orthorhombic Mn2NbGe (space group Ama2); PBEsol; mean distance from Nb to its 14 nearest neighbours: 2.733 Å
orthorhombic Nb5WPtAl (space group Pmm2); r²SCAN; mean distance from Nb to its 14 nearest neighbours: 2.989 Å
monoclinic Ta2TiNb3W8Cr2 (space group Pm); r²SCAN; mean distance from Nb to its 14 nearest neighbours: 2.956 Å; mean distance from Ti to its 14 nearest neighbours: 2.947 Å
orthorhombic NbVMoAl (space group Ama2); r²SCAN; mean distance from Nb to its 14 nearest neighbours: 2.902 Å
orthorhombic Ta4NbW3Ir2 (space group Amm2); r²SCAN; mean distance from Nb to its 14 nearest neighbours: 2.970 Å
orthorhombic NbCr5RuPd (space group Pmm2); PBEsol; mean distance from Nb to its 14 nearest neighbours: 2.741 Å
orthorhombic Ta4Nb3WIr2 (space group Amm2); r²SCAN; mean distance from Nb to its 14 nearest neighbours: 3.000 Å
orthorhombic TiNbNi2 (space group Imma); r²SCAN; mean distance from Nb to its 14 nearest neighbours: 2.839 Å